CsKPdCl6 in P312, No. 149 by r²SCAN+rVV10 → electron mass (in the ab plane) 14 m_e, electron mass (along c) 7.3 m_e
CuAsOSe in P21 by r2SCAN meta-GGA → electron mass (at 20° from the normal to the bc plane) 0.88 m_e, electron mass (along b) 1.2 m_e, electron mass (at 20° from c) 1.4 m_e
Na3Sr2SbO6 in C2/m by r2SCAN meta-GGA → electron mass (at 4° from [101]) 0.38 m_e, electron mass (along b) 0.42 m_e, electron mass (at 2° from [10−1]) 0.45 m_e
AlS in Imm2, No. 44 by r2SCAN meta-GGA → electron mass (along b) 0.44 m_e, electron mass (along a) 0.47 m_e, electron mass (along c) 0.71 m_e